compound & case & theory & remark & ΔEel for the reaction [eV] & ΔG_rxn (200 °C, each gas at 1 bar) [eV] & ΔG_rxn (300 °C, each gas at 1 bar) [eV] & ΔG_rxn (400 °C, each gas at 1 bar) [eV] \\
\hline
reaction RuH2(PF3)4(g) + 4 O3(g) → Ru(s) + 4 POF3(g) + H2(g) + 4 O2(g) & - & r2SCAN+rVV10//rev-vdW-DF2 & this method missed its lab check, putting depositions too far uphill & -16.54 & -19.06 & -19.58 & -20.08 \\
reaction Mo(CH2CHCH2)4(g) + (CH3)2NNH2(g) → Mo(s) + 11/3 CH3CHCH2(g) + CH3NCH2(g) + HCN(g) & - & optB88-vdW//rev-vdW-DF2 & this method missed its lab check, putting depositions too far uphill & -0.20 & -3.97 & -4.68 & -5.39 \\
process that consumes Rh(CH2CHCH2)3(g) and 9 HCOOH(g) and evolves 18 CO(g) and 33/2 H2(g) per atom of solid rhodium deposited & - & r2SCAN+rVV10//rev-vdW-DF2 & this method missed its lab check, putting depositions too far uphill & 23.50 & 3.35 & 0.01 & -3.35 \\
MoSi2(s) formation via Mo(C6H6)2(g) + 2 SiH2I2(g) → MoSi2(s) + 2 C6H6(g) + 4 HI(g) & - & RPBE//rev-vdW-DF2 & this method missed its lab check, putting depositions too far uphill & -0.80 & -2.76 & -3.13 & -3.51 \\
the reaction Ir(cod)Cp(g) + 26 HCOOH(g) → Ir(s) + 39 CO(g) + 43/2 H2(g) + 13 H2O(g) & cod: 1,5-cyclooctadiene & optB88-vdW//rev-vdW-DF2 & this method missed its lab check, putting depositions too far uphill & 38.76 & 0.44 & -6.18 & -12.81 \\